{"formula": "LaCoHf2N4", "sg": "Cmcm", "xc": "r²SCAN", "distance between the nearest cobalt and nitrogen atoms [Å]": 1.95, "distance between the nearest hafnium and nitrogen atoms [Å]": 2.12, "distance between the nearest lanthanum and nitrogen atoms [Å]": 2.46}